crystal; system; theory; remark; initial-state O 1s core-level binding energy shift relative to the O average in the defect-free film [eV]; initial-state O 1s core-level binding energy shift relative to the same atom in the defect-free structure [eV]
a-InGaZnO4; "O atom (bonded to 1 In, 1 Ga and 2 Zn; 3.19 Å from the defect) at interstitial H (charge -1; as a hydroxyl; nearest metals In at 2.5 Å, Ga at 2.6 Å, Ga at 2.7 Å, In at 2.8 Å and Ga at 2.9 Å)"; r²SCAN; "not checked against measurements; a learned potential made the glass; metals trap two of the electrons, and in HSE06 such forms are almost never as stable as charge +1; without the cell's charged background, about 0.2 eV higher per unit of positive charge; with the core hole its sign may differ"; -0.11; 0.07